First-principles data

Experimentally, MgF2 (P42/mnm) at ambient pressure has an optical gap of 11.8 eV (single crystal, approximate one-photon absorption edge). fluorite-type MgF2 [Fm-3m] (at 8 GPa) was studied in GW (G₀W₀@LDA), where its computed minimum vertical band gap equals 12.12 eV.

Within HSE06@PBE, MgCd2ZnTe4 [I-4] (-1% biaxial strain in the (001) plane) is found to have a computed minimum vertical band gap of 1.824 eV.

In3AlB2N6 [Cm] (at 2.5 GPa) was studied in PBEsol0, where its computed minimum vertical band gap equals 2.458 eV.

A 2D slab of ordered Hf0.5Zr0.5Se2 (uniaxial Δa/a_0 = +3%, with a the shortest lattice vector) was studied in rVV10, where its computed minimum vertical band gap equals 0.432 eV.

Pb3GeO4 [Cm] was studied in HSE06@PBE, where its computed minimum vertical band gap equals 2.546 eV.

GeSiCSn [Pmn21] (under uniaxial strain of -1% in the [001] direction) was studied in GW (G₀W₀@PBE), where its computed minimum vertical band gap equals 0.606 eV.

Within RPBE, Zr3SiO8 [Immm] (in the Sn3SiO8 lattice) is found to have a computed minimum vertical band gap of 2.733 eV.

Within DFT-HSE06, ordered Si0.5Ge0.5 [P-3m1] ((0001)-plane biaxial strain: +3%) (remark: doubtful: the step to a band edge, which was taken from another method's bands, may not hold here) is found to have a computed minimum vertical band gap of 0.364 eV.